- triclinic C26H18Cl6N2O2 in P-1: r2SCAN+rVV10 distance to the next valence band 0.55 eV